We ran DFT (r2SCAN) on the v_Se⁰ defect (site 8 of 8) in TaWMo2Se8 (tantalum tungsten molybdenum selenide) (space group Cm, monoclinic) (24-site supercell) and found that its density of states within about 0.4 eV of the Fermi level is 0.181 states/eV per atom. When the Al_Zr⁰ defect in Zr2Al2Si2C5 (space group R-3m, rhombohedral) (33-site supercell) is calculated with DFT (LDA), the density of states within about 0.4 eV of the Fermi level is 0.109 states/eV per atom. When Ti4Fe2Ir4Pd2ZnGa3 (space group Fmm2, orthorhombic) is calculated with BLYP, the density of states within about 0.4 eV of the Fermi level is 0.420 states/eV per atom, the spin polarisation near the Fermi level is 8.59 % and the largest spin moment on one atom is 0.662 μB. We ran DFT (LDA) on the Sb_Sn defect in ordered Sn0.2Ge0.8 (space group C2/m, monoclinic) (1 out of 6) and found that its density of states within about 0.4 eV of the Fermi level is 0.218 states/eV per atom. We ran r2SCAN-L on Se substituting for S (4-fold site) in MgTi4S8 (space group R-3m) (3.12% Se) and found that its density of states within about 0.4 eV of the Fermi level is 0.508 states/eV per atom. We ran hybrid DFT (HSE06) on the Co-Cu-Al compound CoCuAl (space group P21/m, monoclinic) and found that its density of states within about 0.4 eV of the Fermi level is 0.247 states/eV per atom, its spin polarisation near the Fermi level is -18.87 % and its largest spin moment on one atom is 1.905 μB. When the Mn_Mg defect in Mg-Sc-Au compound MgSc2Au (space group P4/mmm, tetragonal) (1 out of 8) is calculated with r2SCAN+rVV10, the density of states within about 0.4 eV of the Fermi level is 0.564 states/eV per atom. We ran r2SCAN+SOC on Ag4GeSb3Te8 (space group R-3m, rhombohedral) and found that its density of states within about 0.4 eV of the Fermi level is 0.289 states/eV per atom. We ran DFT (r2SCAN) on W substituting for Ta in Ta2Co (space group I4/mcm) (1 in 16) and found that its density of states within about 0.4 eV of the Fermi level is 0.861 states/eV per atom. When Ta2VW3 (space group P4/mmm) is calculated with HISS, the density of states within about 0.4 eV of the Fermi level is 0.672 states/eV per atom. We ran optB88-vdW on SrNbO3 (space group I4/mcm) and found that its density of states within about 0.4 eV of the Fermi level is 0.254 states/eV per atom. We ran hybrid DFT (HSE06) on the v_Si⁰ defect (next to 1 Ge, 1 Nb, 4 Si and 4 W) in NbWGe2Si2 (space group P4mm, tetragonal) (24-site supercell) and found that its density of states within about 0.4 eV of the Fermi level is 0.302 states/eV per atom.